First-principles data

compound & space group & functional & result \\
\hline
Nd2NiO4 & I4/mmm & r2SCAN+U & density 7.56 g/cm³; energy above competing phases 46 meV/atom \\
Au4Ga2Ge7 & Amm2 & r²SCAN & density 8.59 g/cm³; energy above competing phases 91 meV/atom; cohesive energy 3.56 eV/atom; states at Fermi level 0.28 per eV per atom \\
Ti2Cr2ZnSi7 & C2/c & r²SCAN & density 4.86 g/cm³; energy above competing phases 157 meV/atom; cohesive energy 4.45 eV/atom; states at Fermi level 0.42 per eV per atom \\
AgZn2AlTeS3 & Pmn21 & r²SCAN & density 4.49 g/cm³; energy above competing phases 48 meV/atom; cohesive energy 3.37 eV/atom \\
Lu6PtGe2Si8 & Pmm2 & r²SCAN & density 8.46 g/cm³; energy above competing phases 32 meV/atom; cohesive energy 5.24 eV/atom; states at Fermi level 0.36 per eV per atom \\
NaCaGeTeSe2 & C2/m & r2SCAN+rVV10 & density 4.16 g/cm³; energy above competing phases 34 meV/atom; cohesive energy 3.73 eV/atom \\
AgVMoTeO8 & P21/c & r²SCAN & density 4.90 g/cm³; energy above competing phases 44 meV/atom; cohesive energy 4.87 eV/atom \\
Ti3SbN & Pm-3m & r²SCAN & density 6.25 g/cm³; cohesive energy 5.26 eV/atom; states at Fermi level 0.673 per eV per atom \\
Ag2Ru2O7 & Fd-3m & r²SCAN & density 6.86 g/cm³; energy above competing phases -5 meV/atom; cohesive energy 4.21 eV/atom; states at Fermi level 0.30 per eV per atom \\
PbGaSbO4 & P42/m & r²SCAN & density 7.21 g/cm³; energy above competing phases -5 meV/atom; cohesive energy 4.42 eV/atom \\
Sr2AgAsI2 & P63/mmc & r2SCAN+rVV10 & density 4.96 g/cm³; energy above competing phases 21 meV/atom; cohesive energy 3.57 eV/atom \\
TaHS2 & P3m1 & r2SCAN+rVV10 & density 6.78 g/cm³; energy above competing phases 478 meV/atom; cohesive energy 4.74 eV/atom; states at Fermi level 0.07 per eV per atom \\
Ca7In2O10 & P-1 & r²SCAN & density 4.20 g/cm³; energy above competing phases 32 meV/atom; cohesive energy 5.35 eV/atom \\
TaHO2 & R3m & r2SCAN+rVV10 & density 9.19 g/cm³; energy above competing phases 374 meV/atom; cohesive energy 5.94 eV/atom \\
Sc2RhTe6 & P-31m & rev-vdW-DF2 & density 6.29 g/cm³; energy above competing phases 137 meV/atom; states at Fermi level 0.53 per eV per atom \\
D019 MgCd3 & - & r2SCAN+rVV10 & density 7.28 g/cm³; cohesive energy 1.51 eV/atom; states at Fermi level 0.267 per eV per atom \\